DFT results

1. step in which adsorbed CH2CHCHCH2 and adsorbed O react to give adsorbed CH2CHCCH2 and adsorbed OH on Ru(10-15): rev-vdW-DF2 (remark: not checked against measurements) ΔrE for separately adsorbed species 0.66 eV
2. gaseous Mo(C2H4)(CO), name: carbonyl(ethylene)molybdenum: ωB97M-V//ωB97X-D3(BJ) (remark: not checked against measurements; a ground state's spin is unsure) first vertical ionization energy 6.79 eV, adiabatic ionization energy (AIE) 6.26 eV, EA_v 0.61 eV, adiabatic electron affinity (AEA) 0.71 eV, vertical electron detachment energy of the anion 0.87 eV